Computed values

Within r2SCAN+D3(BJ), rhombohedral RaGa2H6 (R3m) is found to have an a-axis length of 5.386 Å, a c of 18.10 Å, a density of 4.069 g/cm3 and a mean NN distance of 1.763 Å.
tetragonal PdNiSn4 (P4/mmm) (4 GPa) was studied in r2SCAN, where its a-axis length equals 4.416 Å, its c equals 6.333 Å, its density equals 8.604 g/cm3, its mean NN distance equals 2.695 Å, its shortest center-to-vertex distance in the Ni coordination polyhedron equals 2.684 Å and its maximum first-shell bond length around nickel equals 2.684 Å.